r2SCAN meta-GGA gives a H interstitial defect adjacent to a Be dopant on a Ga site (Hᵢ–Be_Ga) in monoclinic gallium oxide (charge 0, at a 4-fold site of Ga, Cs symmetry, local vibrational mode: the highest of 3, mainly a stretch of O-H) a share of the mode's kinetic energy (on the defect's H) of 0.94 and a share of the mode's kinetic energy (on an O 0.97 Å from the defect's H) of 0.06.
PBE0-D3(BJ)//ωB97X-D3(BJ) gives the gas-phase dissociative electron attachment e⁻ + TiCl(OH) → TiCl⁻ + OH (remark: not checked against measurements) a thermochemical threshold energy at 0 K of 4.13 eV.
r²SCAN ΔSCF on r²SCAN+rVV10 geometries predicts that a surface Al atom (bonded to 3 N and F; 1.8 Å below the adsorbate-free surface's top heavy atom; Al-N 1.86 to 1.92 Å, Al-F 1.92 Å; one of 2 alike) beside reacted HCl (split into Cl (on Al) and H (on F)) on AlN(0001) with a 3:4 ratio of adsorbed F to top-layer Al (surface coverage 1.00 nm⁻²) (remark: its lab check passed, but had no case like this; the slab has an unscreened polarization field; the slab's own field lowers the top's lines by roughly 0.55 eV against the substrate's; its calibration, in a metal, may not carry over; other products may be lower) has a core-level Al 2p3/2 binding energy (from the vacuum level of the adsorbate-free surface, calibrated to one measured line) of 80.95 eV.
ωB97X-D3(BJ) gives gaseous Ir(EtCp)2⁺ (singlet, cation of: bis(ethylcyclopentadienyl)iridium) a Hirshfeld charge on the Ir atom of 0.26 e and a Hirshfeld charge on each ethylcyclopentadienyl ligand of 0.37 e.
RPBE gives S substituting for Si at the coincidence interface of Pnma NiSi(010) with Ta-terminated WC-type TaN(0001) (A = 1.42 nm² per solute, coincidence lattice of 5:19 surface meshes, azimuthal rotation 7.4°, TaN strained by 3.5% and -3%) (remark: not checked against measurements; an idealized interface, with no sites tried inside the TaN) a segregation energy from a substitutional site in bulk NiSi (negative if bound) (most stable site) of -0.74 eV.
optB88-vdW//PBE0-D3(BJ) gives the gas-phase reaction Ir(cod)Cp → Ir(cod) + Cp (cod: 1,5-cyclooctadiene) (remark: not checked against measurements) a reaction enthalpy at 298 K of 427.2 kJ/mol.
r²SCAN+rVV10 predicts that a (100)-cut slab of alpha-PbO₂-type TiO₂ (Pbcn) with 5 cationic layers and vacuum on both sides (pristine surface, indexed using lattice parameters 4.5, 5.5 and 4.9 Å) (remark: not checked against measurements; these methods wrongly put other TiO2 phases below rutile) has an energy relative to the bulk rutile (P42/mnm) phase of 550.6 meV per cation and an energy of the crystal that it was cut from relative to the bulk rutile (P42/mnm) phase of -26.6 meV per cation.
ωB97M-V//r²SCAN+rVV10 gives the reaction O-H* + ZrCp(NMe2)3 → O-Zr(C5H5)(NMe2)2* + HNMe2 (first ligand exchange) on hydroxylated monoclinic ZrO₂(1̄11) surface with a bridging OH density of 4.5 nm⁻² (A = 1.33 nm² per surface cell) (remark: r2SCAN+rVV10 missed its lab check on barriers; the saddle covers only part of the step; the saddle may be that of another motion) an activation barrier (from an intermediate) of 0.20 eV, a transition-state energy (relative to the separated reactants) of -2.30 eV, a reverse barrier (from the adsorbed products) of 0.46 eV and an overall barrier (largest rise from any state to a later one, desorption included) of 0.28 eV.
HISS predicts that an oxygen vacancy (V_O) in the vicinity of the β-Ga₂O₃(2̄01)/amorphous Al₂O₃ interface (4.4 Å deep in the a-Al₂O₃ layer measured from interface 2, bonded to 3 Al) (remark: one site in one model; one charge is only metastable; the same calculation in HSE06 missed its lab check) has a transition level above valence band of β-Ga2O3 (+1/0) of 5.45 eV.
harmonic transition-state theory on RPBE//rev-vdW-DF2 predicts that SiH₂N(CH₃)₂* → SiHN(CH₃)₂* + H* on the Ni/Si-terminated NiSi(010) surface (lattice parameters b < a < c) has a log10 of the forward rate constant in s⁻¹ (200 °C) of 11.8, a log10 of the forward rate constant in s⁻¹ (300 °C) of 12.1, a log10 of the forward rate constant in s⁻¹ (400 °C) of 12.3 and a log10 of the backward rate constant in s⁻¹ (300 °C, per site at unit coverages) of 8.0.
r²SCAN+rVV10 predicts that a parallel bilayer of HfS2 on GaS with its upper layer shifted 1/6 of the cell's long diagonal from AbbA AbC stacking (sites lettered from the bottom, anions in capitals, strained to a common lattice, AbbA BcA is at 1/3) (remark: not checked against measurements) has an energy relative to AbbA BcA stacking of 42.36 meV per unit cell, an interlayer spacing between the facing atomic planes of 3.438 Å and an electrostatic potential step (vacuum above minus below) of -80.8 mV.
HISS + transition-state theory with r²SCAN prefactors gives a 2H-filled V_O in a-InGaZnO₄ (cooled at 270 K/ps) (mean of the values at the individual sites) (remark: a learned potential made the glass; not checked against measurements; a larger cell would probably lower r2SCAN's barrier at some sites) a log10 of the lowest-barrier hop's rate per second (charge 0, from two H on metals to H2, at 100 °C) of -11.8, a log10 of the lowest-barrier hop's rate per second (charge 0, from two H on metals to H2, at 250 °C) of -4.6 and a log10 of the lowest-barrier hop's rate per second (charge 0, from two H on metals to H2, at 400 °C) of -0.5.
LAK + Boltzmann transport with a constant mean free path gives Zr₆CuBi₂ (space group P6̄2m, No. 189) (crystal structure from r2SCAN) (remark: the same calculation in r2SCAN missed its lab check; so anisotropic that a polycrystal's value can lie far from the mean) an ordinary weak-field Hall coefficient at 295 K (negative if electron-like) (field along a) of 1.20 ×10⁻¹⁰ m³/C, an ordinary weak-field Hall coefficient at 295 K (negative if electron-like) (field along c) of 34.1 ×10⁻¹⁰ m³/C and an ordinary weak-field Hall coefficient at 295 K (negative if electron-like) (averaged over directions) of 12.2 ×10⁻¹⁰ m³/C.
HSE06 on r²SCAN geometries predicts that a Zn atom (bonded to 4 O; to 5 O without the defect; 3.94 Å from the defect) at interstitial H (charge -1; as H on metal; nearest metals Zn at 1.7 Å, In at 1.8 Å, In at 2.7 Å, Zn at 3.3 Å and In at 3.4 Å) in amorphous InGaZnO_x (In/Ga/Zn molar ratio 1/3/6) (remark: such values missed their lab check; a learned potential made the glass; usually not the lowest form at this charge; the sign means little, as η is near 1) has a quadrupole coupling C_Q of ⁶⁷Zn of 18.5 MHz.
HSE06 hybrid DFT predicts that an O vacancy in an m-HfO₂(010) stack contacted on both sides by Mo(110) electrodes (interface 1, m-HfO₂ side, 4.0 Å from the electrode's surface plane, site bonded to 4 Hf, 9.4×10¹³ /cm²) (remark: one site in one model; only its sign was checked against measurements) has a shift of the electron barrier (positive if the effective work function rises) of 0.01 eV.
r²SCAN+rVV10 predicts that tetragonal (P42/nmc) ZrO₂ co-doped with 3.12 at.% Mg and 3.12 at.% W (cation basis) (fully relaxed Zr₃₀MgWO₆₄ supercell, one special quasi-random structure) has a volume per cation site of 33.68 Å³.
rev-vdW-DF2 gives the band of the bend of AsH bonded to Al and C (the higher in wavenumber of 2 such; one mode per cell) at the reacting site after the step AsH2C(CH3)3(g) → AsHC(CH3)3* + H* (at two bonded surface atoms (bare Al and bare As)) on clean AlAs(110) (1.4 nm² cell) (remark: not checked against measurements; the product may have lower forms) an infrared intensity (per cell, field normal to the surface) of 4.5 km/mol.
a collision-limit estimate on ωB97M-V//PBE0-D3(BJ) predicts that the gas-phase reaction Mo(NtBu)2(NEtMe)2 → Mo(NtBu)2(NEtMe) + NEtMe (remark: not checked against measurements) has a log10 of an upper bound on the high-pressure rate constant in s⁻¹ (200 °C) of -12.1, a log10 of an upper bound on the high-pressure rate constant in s⁻¹ (300 °C) of -6.3 and a log10 of an upper bound on the high-pressure rate constant in s⁻¹ (400 °C) of -2.2.
optB86b-vdW on r²SCAN geometries predicts that solute Ga atoms in TiSi₂ (titanium disilicide) (space group Fddd, No. 70) (Δμi ≤ 0 and vacancy E_f ≥ 0 as the only bounds on the rich limits, no limits from other compounds) (remark: not checked against measurements) has an equilibrium activation energy of diffusion as an interstitial, from its most stable site (Ti-rich) of 3.50 eV and an equilibrium activation energy of diffusion as an interstitial, from its most stable site (Si-rich) of 2.67 eV.
transition-state theory on rev-vdW-DF2//r²SCAN+rVV10 gives the reaction Cl* + H* → HCl(g) (recombinative desorption) at neighbouring atoms of two dimers in one row (Si-Cl and Si-H) on hydrogen-covered Si(001)-(2×1) surface, apart from the reaction site, with one tin atom directly underneath that site (A = 2.36 nm² per surface cell) (remark: r2SCAN+rVV10 missed its lab check on barriers; a lower path may exist; the products lie above the transition state) a log10 of the rate constant of crossing the barrier in s⁻¹ (400 °C) of -6.0, a log10 of the rate constant of crossing the barrier in s⁻¹ (600 °C) of -1.4, a log10 of the rate constant of crossing the barrier in s⁻¹ (800 °C) of 1.5 and a log10 of the rate constant of crossing the barrier in s⁻¹ (1000 °C) of 3.5.
RPBE ΔSCF on r²SCAN+rVV10 geometries predicts that a C atom (bonded to 3 H and O) of intact adsorbed SiMe3(OMe) on Ir(111) slab with a p(2×2) array of O adatoms in threefold fcc positions (¼ monolayer) (surface coverage 0.98 nm⁻²) (remark: not checked against measurements; a bond of the surface opens) has a core-level C 1s binding-energy shift (relative to C bonded to 3 H and O in gaseous SiMe3(OMe), after adding the adsorbate-free surface's work function) of -0.98 eV.
RPBE + transition-state theory with r²SCAN vibrations predicts that the Ru adatom on hcp Ru(10-11) (ideal cut, lowest-energy termination) (remark: the same calculation in r2SCAN missed its lab check) has a log10 of the defect's own diffusion coefficient in cm²/s at 300 °C (along [010]) of -11.5, a log10 of the surface mass-transport diffusivity δD in cm³/s at 100 °C (along [010]) of -32.9, a log10 of the surface mass-transport diffusivity δD in cm³/s at 300 °C (along [010]) of -24.9 and a log10 of the surface mass-transport diffusivity δD in cm³/s at 400 °C (along [010]) of -22.6.
optB88-vdW on rev-vdW-DF2 geometries predicts that an ordered monolayer of the thiol C12H26S (R-SH → RS* + ½ H2, R = dodecyl) on clean copper (100) surface (packing density 5.26 molecules/nm², 2 per supercell) (remark: not checked against measurements; without the metal adatoms that real thiolates bind) has a reaction energy per molecule (from the uncoated surface and the gas, negative if favourable) of -2.70 eV.
harmonic transition-state theory on optB88-vdW//rev-vdW-DF2 predicts that the reaction Mo((CH3)3CNH)(NH2)* → Mo((CH3)3CNH2)(NH)* on Mo/N-terminated β-Mo2N(001) (remark: the same calculation in rev-vdW-DF2 missed its lab check on barriers) has a log10 of the backward rate constant in s⁻¹ (300 °C) of 4.1.
r²SCAN+rVV10 + harmonic transition-state theory on rescaled rev-vdW-DF2 geometries and vibrations predicts that H diffusion toward the bulk at the tetragonal WSi₂(112) surface with Si termination (without tunnelling corrections, from the most favourable site in the first 2.15 Å below the surface to the most favourable one 2.15–4.3 Å deep, 1.2 H atoms/nm²) (remark: not checked against measurements) has a log10 of the rate constant in s⁻¹ (200 °C) of 8.9, a log10 of the rate constant in s⁻¹ (300 °C) of 9.6 and a log10 of the rate constant in s⁻¹ (400 °C) of 10.1.
B2GP-PLYP-D3(BJ)//ωB97X-D3(BJ) predicts that gaseous MoCp(OH)2 (name: (cyclopentadienyl)dihydroxomolybdenum) (remark: a ground state's spin is unsure) has an electronic energy of the quartet relative to the doublet of 0.00 eV.
r2SCAN meta-GGA gives one additional O atom incorporated in an amorphous Ta₄N matrix (1 cell, minimum-energy site, neighbor distances d(Ta) = 2.02, 2.05, 2.09, 2.14 Å, excl. ZPE) (remark: not checked against measurements; a most stable site has a host atom moved to another place, and a lower one may have been missed; a learned potential made the glass) a solution energy at the most stable site (per atom, from triplet O2 gas) of -4.39 eV.
BEEF-vdW + harmonic transition-state theory on rescaled rev-vdW-DF2 geometries and vibrations gives inward diffusion of O at the Co/Si-terminated CoSi(100) surface (1.3 O atoms/nm², from its most stable site on the surface to that up to 2.15 Å deep) (remark: not checked against measurements) a log10 of the rate constant in s⁻¹ (200 °C) of -21.6, a log10 of the rate constant in s⁻¹ (300 °C) of -15.6 and a log10 of the rate constant in s⁻¹ (400 °C) of -11.4.
rev-vdW-DF2 predicts that NH₃ adsorbed on the Rh(111) surface precovered with 9.9 × 10^14 O atoms/cm² (in-plane cell area 1.01 nm²) (remark: this method missed its lab check on clean surfaces; the layer rearranges into a higher form than its reference, and a lower one may exist; the search may have missed a lower arrangement of the layer) has an adsorption energy (negative if bound) of -1.20 eV and a change in adsorption energy from the clean surface (positive if weaker) of -0.07 eV.
rev-vdW-DF2 predicts that the surface reaction CH₃CH₂CHCH₂_ads → CH₃CHCHCH₂_ads + H_ads on single-crystal Mo(110) (remark: not checked against measurements) has a reaction energy (each species adsorbed separately) of -0.60 eV.
HSE06 ΔSCF on r²SCAN+rVV10 geometries predicts that a Cl atom (bonded to B; one of 3 alike) of intact adsorbed BCl3 on α-cristobalite SiO2(101) with 2.4 OSiMe3 and 2.4 OH per nm² (coverage 0.61 per nm²) (remark: its lab check passed, but had no case like this; one of several forms of this termination; at best metastable, as a reacted form is lower) has a core-level Cl 2p3/2 binding energy (from the vacuum level of the adsorbate-free surface, calibrated to one measured line) of 204.27 eV.
DD-PBE0 on HSE06 geometries predicts that interstitial Sc in diamond cubic Si (space group Fd-3m) (charge +2, spin 1/2, about C3v symmetry, nucleus: Si with 4 Si at 2.34 to 2.48 Å and 1 Sc at 2.83 Å, 2.83 Å from the atom with the most spin, mean of 3 alike) has a net spin on the atom (in its Voronoi cell) of 0.064 electrons.